Computed values

Q: What does BEEF-vdW on rescaled rev-vdW-DF2 geometries give for the W_Mo defect 2.5 Å below the Mo(111) surface (remark: the same calculation in rev-vdW-DF2 missed its lab check on pure metals)?
A: The substitution energy (W taken from solid W, Mo returned to solid Mo) is 0.03 eV and the segregation energy (from the like site 5.2 Å deep, negative if this site is favored) is 0.01 eV.

Task: estimate the transition-state theory on optB88-vdW//r2SCAN+rVV10 result for the reaction Ru(EtCp)2 → Ru(EtCp)* + EtCp* (Ru(EtCp)2 = bis(ethylcyclopentadienyl)ruthenium) at a full inhibitor layer of acetic acid (bound by AcOH → C2H3O2* + ½ H2; 7.4 per nm²) on clean (110) surface of tungsten (1.48 nm² periodic slab, gas held at 10 Pa) (remark: not checked against measurements; a surface atom is drawn up, over an unknown barrier; from a constrained structure, not a true saddle; its electronic state is in doubt; the final products' energy is unknown; the inhibitors move aside, over an unknown barrier; with estimated vibrations).
Answer: log10 of the net rate per site in s⁻¹, ignoring competing reactions (150 °C) -109.9, log10 of the net rate per site in s⁻¹, ignoring competing reactions (250 °C) -89.3 and log10 of the net rate per site in s⁻¹, ignoring competing reactions (350 °C) -75.2

Task: estimate the ωB97M(2)//PBE0-D3(BJ) result for the gas-phase reaction TeMe(OH) → TeMe + OH (remark: not checked against measurements; spin-orbit coupling is treated only roughly).
Answer: bond dissociation enthalpy at 298 K 264.8 kJ/mol

Q: What does ωB97M-V/SMD//B3LYP-D4 give for intermediate 1 in the scission of the Ga-As bond of GaAs (cluster model Ga(OH)2(H2O)-AsH2) by H2SO4 in an aqueous medium (3 further explicit waters, etchant at 1 mol/L, its parts already together, a path on which the metal first binds the new group; at this point: with the bond whole and no new group other than water on the metal)?
A: The Ga-As Wiberg bond order (bond to the leaving group) is 0.60, the intrinsic atomic orbital charge on the central Ga is 1.23 e and the intrinsic atomic orbital charge on the leaving As is 0.37 e.

Q: What does r2SCAN+rVV10 give for indium-doped wurtzite Ga0.75Sc0.25N (12.5% of cation sites) (fully relaxed, single Ga30Sc12In6N48 SQS) (remark: this method missed its lab check)?
A: The optical permittivity perpendicular to c is 5.83 and the optical permittivity along c is 6.02.

Q: What does HSE06 ΔSCF on r2SCAN+rVV10 geometries give for a Cl atom (in Cl3H2HfO3Si; bonded to Si; one of 3 alike) of the adsorbed product of the step Hf-O-H* + SiCl4 → Hf-O-SiCl3* + HCl (earlier: HfCl4 binds at O-H and loses Cl as HCl, then H2O replaces the grafted group's Cl with OH, releasing HCl (three times)) on (101) surface of α-cristobalite SiO2 with a single-silanol density of 4.9 nm⁻² (0.61 nm⁻² coverage) (remark: its lab check passed, but had no case like this; the product may have lower forms)?
A: The core-level Cl 2p3/2 binding energy (from the vacuum level of the adsorbate-free surface, calibrated to one measured line) is 205.67 eV.

Q: What does transition-state theory with Eckart tunneling on PBE0-D3(BJ)//ωB97X-D3(BJ) give for the gas-phase silylation Ti(N(CH3)2)3Cp + SiH4 → Ti(N(CH3)2)3(SiH3) + CpH (remark: not checked against measurements)?
A: The log10 of the rate constant in cm³ molecule⁻¹ s⁻¹ (100 °C, high-pressure limit) is -43.4, the log10 of the rate constant in cm³ molecule⁻¹ s⁻¹ (200 °C, high-pressure limit) is -37.2, the log10 of the rate constant in cm³ molecule⁻¹ s⁻¹ (300 °C, high-pressure limit) is -33.0 and the log10 of the rate constant in cm³ molecule⁻¹ s⁻¹ (400 °C, high-pressure limit) is -30.1.

Task: estimate the r2SCAN meta-GGA result for an O atom (bonded to 2 In and 1 Zn; 2.86 Å from the defect) at interstitial H (charge +1; as a hydroxyl; nearest metals Ga at 2.4 Å, In at 2.6 Å, Ga at 2.8 Å, Ga at 2.9 Å and Zn at 3.0 Å) in InGaZnO4 (amorphous) (remark: such values missed their lab check; a learned potential made the glass; includes a lasting rearrangement of the glass).
Answer: quadrupole coupling C_Q of ¹⁷O 5.15 MHz and field-gradient asymmetry η 0.41